Computed values

When a (021)-oriented surface of Ca2Ta2O7 (calcium tantalum oxide) (#12) (terminated by O over O) is calculated with r²SCAN, the energy of occupied surface states above the valence band maximum is 0.72 eV, the unoccupied surface-state position below the conduction band edge is 0.11 eV and the isotropic part of the surface stress tensor (positive for tension) is 0.2 N/m.
We ran r²SCAN with HSE06 band edges on Tm at the Y position (Tm(Y)) in Cs3YP2O8 (#4) (2a site (0.16, 0.15, 0.66), most favorable growth conditions for the defect) and found that its formation energy (EF = Eg/2) is -0.01 eV.
We ran r²SCAN on a disordered solid solution of Sc0.923Al0.077N (#225) and found that its E_form is -2.09 eV per atom.
We ran r²SCAN with HSE06 band edges on Mg at the Pr position (Mg(Pr)) in cuspidine-type Ga2Pr4O9 (at (0.17, 0.62, 0.57), Wyckoff 4e, for the growth condition that minimizes the defect's E_f) and found that its formation energy in the +2 charge state with the Fermi level at the valence band maximum is 0.19 eV, its formation energy in the +1 charge state with the Fermi level at the valence band maximum is 1.22 eV, its formation energy in the 0 charge state with the Fermi level at the valence band maximum is 2.76 eV and its formation energy in the -1 charge state with the Fermi level at the valence band maximum is 3.97 eV.
When a neutral missing Ge atom (V(Ge)) in SnMg2GeN4 (#31) (Ge-rich limit) is calculated with r²SCAN, the formation energy E_f is 6.55 eV.
When a (110)-oriented surface of intermetallic TiFe4Sn (#216) (terminated by TiFe2Sn over 2 Fe and, on the other side, terminated by 2 Fe over TiFe2Sn) is calculated with r²SCAN, the mean specific surface energy is 2.00 J m-2 and the tensile surface stress averaged over both faces and all in-plane directions is 1.0 N/m.
We ran r²SCAN with HSE06 band edges on a missing O atom (V(O)) in CaY2ZrO6 (calcium yttrium zirconium oxide) (#146) (site multiplicity 9, Wyckoff letter b, coordinates 0.06, 0.67, 0.27) (remark: further charges may be stable) and found that its E(2+/1+) - E_VBM is 3.27 eV, its E_CBM - E(2+/1+) is 2.96 eV, its E(1+/0) - E_VBM is 4.43 eV, its E_CBM - E(1+/0) is 1.80 eV, its E(0/1-) - E_VBM is 5.62 eV and its E_CBM - E(0/1-) is 0.61 eV.
When N on O's site in La3InO6 (Cmc21) (site 4a at 0 0.47 0.73) is calculated with r²SCAN with HSE06 band edges (remark: further charges may be stable), the zero-phonon line for electron capture in charge state 0 is 2.17 eV, the lattice reorganization energy λ (e⁻ capture, initial q = 0) is 0.97 eV, the ⟨ħω⟩ (e⁻ capture, initial q = 0) is 42 meV, the lower limit on the Huang–Rhys factor for electron capture by a center of charge 0 is 23.3, the classical energy barrier to non-radiative electron capture by the defect in charge state 0 is 0.36 eV and the emission maximum assuming radiative electron capture by a center of charge 0 is 1.19 eV.
We ran r²SCAN with HSE06 band edges on a missing N atom (V(N)) in Ca6GaN5 (calcium gallium nitride) (#193) (4d position, fractional coordinates 1/3, 2/3, 0) (remark: further charges may be stable) and found that its number of unpaired electrons (q = +2) is 1 and its number of unpaired electrons (q = +1) is 0.00.
When a (001)-oriented surface of intermetallic La4Ni2Zn3 (#10) (terminated by Zn over Zn) is calculated with r²SCAN, the work function Φ is 3.90 eV.
When Fe at the Ca position (Fe(Ca)) in intermetallic Ca2Sn (#62) (4c position, (x, y, z) = (0.16, 0.25, 0.57)) is calculated with r²SCAN with HSE06 band edges, the ZPL energy for hole capture by the -1 charge state is 0.21 eV and the structural relaxation energy after a defect of charge -1 captures a hole is 0.07 eV.
We ran r²SCAN+rVV10 on a (010)-oriented surface of PtOF2 (#29) (terminated by F over F and Pt, from the bulk band edges) and found that its ionization energy is 9.29 eV.
We ran r²SCAN+rVV10 on a (110)-oriented surface of Y4AuTe3 (yttrium gold telluride) (#65) (terminated by a half layer of Te over 2 Y) and found that its isotropic part of the surface stress tensor (positive for tension) is 0.1 N/m.
We ran r²SCAN on the (110) surface of Sr2CaBN3 (P4/mmm) (ending in Sr2CaBN3 over Sr2CaBN3, from the bulk band edges) and found that its ionization energy is 2.35 eV.
When Sr at the Ag position (Sr(Ag)) in KAgO (potassium silver oxide) (#139) is calculated with HSE06 (remark: further charges may be stable), the E(1+/0) - E_VBM is 2.61 eV and the E_CBM - E(1+/0) is 0.33 eV.
When a (11-1)-oriented surface of NiZnP4O12 (#15) (terminated by O (out of PO) over P, O, O (out of ZnO), a half layer of O and 2 O, from the bulk band edges) is calculated with r²SCAN+U, the E_vac − E_CBM is 4.75 eV.
We ran r²SCAN+rVV10 on the (0001) surface of HgCdTeS (R3m) (ending in half a plane of Hg over S and, on the other side, ending in half a plane of Hg over Te) and found that its mean specific surface energy is 0.71 J m-2 and its tensile surface stress averaged over both faces and all in-plane directions is 1.6 N/m.
We ran r²SCAN on Ta diffusing interstitially in zinc-blende BAs (charge state +1) (remark: this method missed its lab check) and found that its migration energy barrier for 3D percolation is 3.12 eV.
We ran HSE06 on a Mg-on-Ag antisite (Mg(Ag)) in AgMgGaSe3 (silver magnesium gallium selenide) (#8) and found that its E(1+/0) - E_VBM is 1.27 eV and its E_CBM - E(1+/0) is 0.03 eV.
We ran r²SCAN with HSE06 band edges on a H interstitial defect (H(i)) in ZrPO4F (#15) and found that its E(1+/1-) - E_VBM is 4.26 eV and its E_CBM - E(1+/1-) is 1.87 eV.
When the (001) surface of Cu5O2(AsO4)2 (P-1) (ending in Cu over O, from the bulk band edges) is calculated with HSE06, the ionization energy is 7.37 eV.
When the Zr–Si complex (Zr(Y)–Si(Y)) in cubic Y2O3 (#206) is calculated with HSE06, the E(1-/2-) - E_VBM is 5.47 eV and the E_CBM - E(1-/2-) is 0.18 eV.
We ran r²SCAN with HSE06 band edges on a missing Cl atom (V(Cl)) in UO2Cl2 (#62) (chemical potential limit: equilibrium with host decomposition phases) (remark: further charges may be stable) and found that its formation energy (EF = Eg/2) is 0.45 eV.
We ran r²SCAN+rVV10 with HSE06 band edges on F at the S position (F(S)) in SbPS4 (#2) (Wyckoff 2i, at 0.24 0.63 0.66 in direct coordinates) and found that its E(1+/1-) - E_VBM is 1.60 eV and its E_CBM - E(1+/1-) is 1.15 eV.